Simulation summary

Compound, Symmetry, Case, Theory, Result, experiment
rhombohedral Sc4Ag2CuAl, #166, -, DFT-r2SCAN, C33 165.8 GPa; C44 34.31 GPa; ν_H 0.317; polycrystalline P-wave velocity 5.111 km s⁻¹; polycrystalline shear wave velocity 2.646 km s⁻¹; Debye temperature from elastic constants 329.6 K, -
tetragonal carbon bisulfide, #136, pressurized to 1.5 GPa, r2SCAN+D3(BJ), C33 22.03 GPa; C44 6.81 GPa; ν_H 0.386, -
rhombohedral CaSnCl6, #148, -, DFT-PBEsol, C33 41.81 GPa; C44 18.68 GPa; ν_H 0.253; polycrystalline P-wave velocity 3.515 km s⁻¹; polycrystalline shear wave velocity 2.023 km s⁻¹; Debye temperature from elastic constants 226.0 K, -
Ta5Mn4Ni, P4/mmm, -, DFT-r2SCAN, C33 382.0 GPa; C44 89.76 GPa; ν_H 0.319; polycrystalline P-wave velocity 5.250 km s⁻¹; polycrystalline shear wave velocity 2.706 km s⁻¹; Debye temperature from elastic constants 373.0 K, -
trigonal Mg2HgCdTe4, #156, -, DFT-HSE06, C33 65.41 GPa; C44 11.80 GPa; ν_H 0.339; polycrystalline P-wave velocity 3.306 km s⁻¹; polycrystalline shear wave velocity 1.634 km s⁻¹; Debye temperature from elastic constants 167.7 K, -
tetragonal SrLiTeF, #129, -, DFT-PBEsol, C33 56.49 GPa; C44 30.58 GPa; ν_H 0.248; polycrystalline P-wave velocity 4.057 km s⁻¹; polycrystalline shear wave velocity 2.348 km s⁻¹; Debye temperature from elastic constants 279.4 K, -
hexagonal diamond Si, P63/mmc, -, DFT-PBEsol, C33 211.3 GPa; C44 47.23 GPa; ν_H 0.235; calculated Vickers hardness (empirical relation) 9.123 GPa; polycrystalline P-wave velocity 8.659 km s⁻¹; polycrystalline shear wave velocity 5.097 km s⁻¹, "Si (Fd-3m): Poisson's ratio 0.23 (substrate, approximate), longitudinal speed of sound 8429 m/s, transverse speed of sound 5.39 km/s (single crystal); Si (diamond, Fd-3m): Knoop hardness 1150 kgf/mm² (300 K)"
MgAt2, P-3m1, -, HSE06+D3, C33 12.92 GPa; C44 2.62 GPa; ν_H 0.269, -
rhombohedral CuAgSn6, #148, -, DFT-PBEsol, C33 66.13 GPa; C44 16.51 GPa; ν_H 0.390; polycrystalline P-wave velocity 3.278 km s⁻¹; polycrystalline shear wave velocity 1.390 km s⁻¹; Debye temperature from elastic constants 162.3 K, -
CsHgScCl6, P312, -, DFT-PBEsol, C33 15.23 GPa; C44 5.65 GPa; ν_H 0.369; polycrystalline P-wave velocity 2.562 km s⁻¹; polycrystalline shear wave velocity 1.166 km s⁻¹; Debye temperature from elastic constants 121.9 K, -
tetragonal Co2TiSi2, #139, -, DFT-PBEsol, C33 361.3 GPa; C44 89.54 GPa; ν_H 0.286; polycrystalline P-wave velocity 7.431 km s⁻¹; polycrystalline shear wave velocity 4.069 km s⁻¹; Debye temperature from elastic constants 582.6 K, -
tetragonal Rh8Cu, #139, -, DFT-PBEsol, C33 415.5 GPa; C44 167.2 GPa; ν_H 0.288; polycrystalline P-wave velocity 6.109 km s⁻¹; polycrystalline shear wave velocity 3.334 km s⁻¹; Debye temperature from elastic constants 466.7 K, -
tetragonal ZrFeSi, #129, using the LuFeSi cell parameters, DFT-HSE06, C33 159.2 GPa; C44 64.45 GPa; ν_H 0.177; polycrystalline P-wave velocity 5.908 km s⁻¹; polycrystalline shear wave velocity 3.702 km s⁻¹; Debye temperature from elastic constants 475.8 K, -
HfTi2S2Se4, P3m1, on the lattice of HfZr2S2Se4, r2SCAN+D3(BJ), C33 18.68 GPa; ν_H 0.147, -
trigonal Ca2Al2Te5, #164, -, HSE06+D3, C33 29.49 GPa; C44 7.84 GPa; ν_H 0.270, -
hexagonal SrPdGa, #189, -, DFT-PBEsol, C33 103.2 GPa; C44 35.03 GPa; ν_H 0.342; polycrystalline P-wave velocity 3.709 km s⁻¹; polycrystalline shear wave velocity 1.819 km s⁻¹; Debye temperature from elastic constants 218.7 K, -
trigonal RbAgSiF6, #149, -, DFT (LDA), C33 25.12 GPa; C44 17.44 GPa; ν_H 0.414; polycrystalline P-wave velocity 3.307 km s⁻¹; polycrystalline shear wave velocity 1.264 km s⁻¹; Debye temperature from elastic constants 171.2 K, -
trigonal CdMg5Se6, #156, -, DFT-HSE06, C33 83.14 GPa; C44 15.21 GPa; ν_H 0.343; polycrystalline P-wave velocity 4.460 km s⁻¹; polycrystalline shear wave velocity 2.183 km s⁻¹; Debye temperature from elastic constants 244.2 K, -
hexagonal LuCuO2, #194, -, BEEF-vdW, C33 281.4 GPa; C44 16.31 GPa; ν_H 0.352, -
trigonal silicon(IV) oxide, #164, -, optB88-vdW, C33 60.28 GPa; C44 5.02 GPa; ν_H 0.269, SiO2 (amorphous): Poisson's ratio 0.17
CaLaNi4As4, P4/mmm, -, DFT-r2SCAN, C33 107.9 GPa; C44 48.60 GPa; ν_H 0.308; polycrystalline P-wave velocity 4.696 km s⁻¹; polycrystalline shear wave velocity 2.476 km s⁻¹; Debye temperature from elastic constants 321.4 K, -
SrCa3Mg4, P4/mmm, -, vdW-DF-cx, C33 35.39 GPa; C44 23.60 GPa; ν_H 0.235; polycrystalline P-wave velocity 4.745 km s⁻¹; polycrystalline shear wave velocity 2.792 km s⁻¹; Debye temperature from elastic constants 290.8 K, -
Co2AgSi4, R-3m, -, DFT-PBEsol, C33 313.8 GPa; C44 29.81 GPa; ν_H 0.336; polycrystalline P-wave velocity 5.965 km s⁻¹; polycrystalline shear wave velocity 2.968 km s⁻¹; Debye temperature from elastic constants 412.7 K, -
rhombohedral ordered In0.5Al0.5S, #166, -, optB88-vdW, C33 111.1 GPa; C44 17.90 GPa; ν_H 0.299; polycrystalline P-wave velocity 4.809 km s⁻¹; polycrystalline shear wave velocity 2.577 km s⁻¹; Debye temperature from elastic constants 308.9 K, -
Nb2Ti3V4, P-3m1, -, DFT-PBEsol, C33 217.0 GPa; C44 39.70 GPa; ν_H 0.364; polycrystalline P-wave velocity 5.784 km s⁻¹; polycrystalline shear wave velocity 2.676 km s⁻¹; Debye temperature from elastic constants 362.7 K, -
Cd3Hg2ZnTe6, P3m1, -, DFT-r2SCAN, C33 76.61 GPa; C44 12.43 GPa; ν_H 0.340; polycrystalline P-wave velocity 3.094 km s⁻¹; polycrystalline shear wave velocity 1.522 km s⁻¹; Debye temperature from elastic constants 156.9 K, -
tetragonal Sr4Rh2Au2CN, #139, -, DFT-r2SCAN, C33 277.8 GPa; C44 20.27 GPa; ν_H 0.287; polycrystalline P-wave velocity 4.028 km s⁻¹; polycrystalline shear wave velocity 2.200 km s⁻¹; Debye temperature from elastic constants 259.2 K, -
rhombohedral NiCu6, #148, -, DFT-HSE06, C33 243.3 GPa; C44 43.38 GPa; ν_H 0.332; polycrystalline P-wave velocity 4.839 km s⁻¹; polycrystalline shear wave velocity 2.426 km s⁻¹; Debye temperature from elastic constants 356.8 K, -
tetragonal YLuIn2Al4, #123, -, DFT-HSE06, C33 143.6 GPa; C44 53.27 GPa; ν_H 0.202; polycrystalline P-wave velocity 4.841 km s⁻¹; polycrystalline shear wave velocity 2.959 km s⁻¹; Debye temperature from elastic constants 355.4 K, -
LiSc4Ru2, R-3m, -, DFT-r2SCAN, C33 119.9 GPa; C44 33.66 GPa; ν_H 0.392; polycrystalline P-wave velocity 4.949 km s⁻¹; polycrystalline shear wave velocity 2.087 km s⁻¹; Debye temperature from elastic constants 263.8 K, -
Li3SbSSe3, R3m, -, DFT-PBEsol, C33 12.72 GPa; C44 7.33 GPa; ν_H 0.256; polycrystalline P-wave velocity 2.269 km s⁻¹; polycrystalline shear wave velocity 1.300 km s⁻¹; Debye temperature from elastic constants 137.8 K, -
rhombohedral Ti4C3, #166, -, DFT-PBEsol, C33 338.6 GPa; C44 66.20 GPa; ν_H 0.249; polycrystalline P-wave velocity 8.324 km s⁻¹; polycrystalline shear wave velocity 4.810 km s⁻¹; Debye temperature from elastic constants 709.6 K, -